First-principles data

Hf3AuC (space group Cmcm)
functional: r2SCAN meta-GGA
E_f: -0.77 eV/atom

rhombohedral YbBaPBr (space group R3m, rhombohedral)
functional: r²SCAN+rVV10
color coordinate L*: 53
color coordinate a*: 1
colour coordinate b*: -2
C*: 3